DFT results

formula; space group; system; method; result
Ga6In6S2Se9Te; P31m, #157; under biaxial strain of +3.6% in the (0001) plane; PBE+D3(BJ); "strain energy 16.98 meV/atom; half-trace of the in-plane stress tensor (compression negative) 2.595 GPa"
Sc3AlN4; R-3m; +0.75% biaxial strain in the (10-10) plane; GGA-PBE; "strain energy 1.700 meV/atom; half-trace of the in-plane stress tensor (compression negative) 3.345 GPa"
As2In3P; P3m1, #156; uniaxial strain ∥ [0001]: -1%; GGA-PBE; "strain energy 0.802 meV/atom; axial stress under uniaxial loading (tensile positive) -0.859 GPa"
Br2Ge3I4; P-3m1, #164; under biaxial strain of +2% in the (0001) plane; LDA; "strain energy 3.675 meV/atom; half-trace of the in-plane stress tensor (compression negative) 0.952 GPa"
Al2InP3; P3m1, #156; uniaxial strain ∥ [1-100]: -1%; MACE-MPA-0 (machine-learned potential); "strain energy 0.754 meV/atom; axial stress under uniaxial loading (tensile positive) -1.063 GPa"
cinnabar-type HgSe; P3221; +1% biaxial strain in the (0001) plane; SevenNet-l3i5+D3(BJ) (machine-learned potential); "strain energy 0.533 meV/atom; half-trace of the in-plane stress tensor (compression negative) 0.320 GPa"
AlGa4InN6; Cm, #8; under biaxial strain of -2% in the (010) plane; GFN1-xTB (tight binding); "strain energy 6.304 meV/atom; half-trace of the in-plane stress tensor (compression negative) -3.787 GPa"
Fe2Ni8PdPt; Pm, #6; uniaxial strain ∥ [001]: -4.5%; SevenNet-l3i5 (machine-learned potential); "strain energy 10.11 meV/atom; axial stress under uniaxial loading (tensile positive) -5.739 GPa"